DFT results

| Crystal | Space group | System | Functional | Remark | Result |
|---|---|---|---|---|---|
| layered hexagonal (held flat) GaN with Mg on 18.8% of the cation sites and compensating vacancies on 6.25% of the N sites | - | stress-free, one quasi-random Ga39Mg9N45 cell | r2SCAN | not checked against measurements | lattice constant a 3.381 Å; lattice constant c 4.572 Å |
| LaLuO3 crystallized in a perovskite lattice | - | (110) film at -2% biaxial strain, space group Pnma, pseudocubic axes a ≤ b | PBEsol | not checked against measurements | lattice constant a 4.151 Å; lattice constant b 4.151 Å; lattice constant c 4.055 Å; volume per formula unit 69.78 Å³; mean bond angle at the anions that join octahedra 142.2 degrees; largest deviation of a cell angle from 90° 2.6 degrees |
| layered hexagonal (held flat) GaN with Zn on 16.7% of the cation sites and Hf on 16.7% of the cation sites | - | clamped to the wurtzite phase's (0001) plane at 0% biaxial strain, one quasi-random Ga32Zn8Hf8N48 cell | r2SCAN | not checked against measurements | lattice constant a 3.266 Å; lattice constant c 5.043 Å |
| zb-Al0.67Sc0.33N:Mg,Hf with Mg on 4.17% and Hf on 4.17% of cation sites | - | stress-free, one quasi-random Al28Sc16Hf2Mg2N48 cell | LDA | not checked against measurements | lattice constant a 4.530 Å |
| zb-GaN:Ca,Nb with Ca on 25% and Nb on 12.5% of cation sites | - | stress-free, one quasi-random Ga30Ca12Nb6N48 cell | LDA | not checked against measurements | lattice constant a 4.668 Å |
| hafnium-doped, cation-deficient AlN, hexagonal BN-like polymorph with planarity enforced, 6.25% dopant and 2.08% compensating vacancies on cation sites | - | clamped to the wurtzite phase's (0001) plane at -3% biaxial strain, one quasi-random Al44Hf3N48 cell | r2SCAN+rVV10 | not checked against measurements | lattice constant a 3.044 Å; lattice constant c 4.702 Å |
| polar o-ZrO2 co-doped on the cation sublattice with Al (3.12%) and V (3.12%) | - | stress-free, one quasi-random Zr30AlVO64 cell | HSE06 | not checked against measurements | lattice constant a 5.295 Å; lattice constant b 5.038 Å; lattice constant c 5.070 Å |
| zinc and tin co-doped GaN, hexagonal BN-like polymorph with planarity enforced, 16.7% and 16.7% of cation sites respectively | - | stress-free, one quasi-random Ga32Zn8Sn8N48 cell | r2SCAN+rVV10 | not checked against measurements | lattice constant a 3.370 Å; lattice constant c 4.784 Å |
| zinc blende GaN doped with 8.33% Cr on the cation sites | - | stress-free, one quasi-random Ga44Cr4N48 cell | r2SCAN+rVV10 | not checked against measurements | lattice constant a 4.493 Å |
| perovskite SrHfO3 with Sr partly replaced by 1 La and 1 K in 8 formula units | - | lowest arrangement found, stress-free, space group Pm, pseudocubic axes a ≤ b ≤ c | LDA | not checked against measurements | lattice constant a 4.034 Å; lattice constant b 4.035 Å; lattice constant c 4.047 Å; volume per formula unit 65.86 Å³; mean bond angle at the anions that join octahedra 156.0 degrees; largest deviation of a cell angle from 90° 0.4 degrees |
| HfAu3 | Pmmn, no. 59 | with the a axis shorter than b | RPBE | - | lattice constant a 4.8967 Å; lattice constant b 6.1608 Å; lattice constant c 4.9935 Å |
| wurtzite-type GaN with zinc substituted on 25% and tin on 25% of the cation sites | - | stress-free, one quasi-random Ga24Zn12Sn12N48 cell | PBEsol | not checked against measurements | lattice constant a 3.278 Å; lattice constant c 5.327 Å |
| AlN constrained to the flat-layered hexagonal structure with Y (16.7% of total cations) segregated to every second cation layer along [0001] | - | stress-free, Al40Y8N48 cell | r2SCAN+rVV10 | not checked against measurements | lattice constant a 3.410 Å; lattice constant c 4.363 Å |
| GdScO3 crystallized in a perovskite lattice | - | (110) film at -2% biaxial strain, space group Pnma, pseudocubic axes a ≤ b | r2SCAN+rVV10 | not checked against measurements | lattice constant a 3.974 Å; lattice constant b 3.974 Å; lattice constant c 3.870 Å; volume per formula unit 61.03 Å³; mean bond angle at the anions that join octahedra 141.1 degrees; largest deviation of a cell angle from 90° 2.9 degrees |
| layered hexagonal (held flat) GaN with Zn on 6.25% of the cation sites and W on 2.08% of the cation sites | - | stress-free, one quasi-random Ga44Zn3WN48 cell | LDA | not checked against measurements | lattice constant a 3.284 Å; lattice constant c 4.688 Å |
| AlN constrained to the flat-layered hexagonal structure and containing 12.5% Ca on a cation basis plus compensating V_N on 4.17% of the N sublattice | - | stress-free, one quasi-random Al42Ca6N46 cell | PBEsol | not checked against measurements | lattice constant a 3.366 Å; lattice constant c 4.270 Å |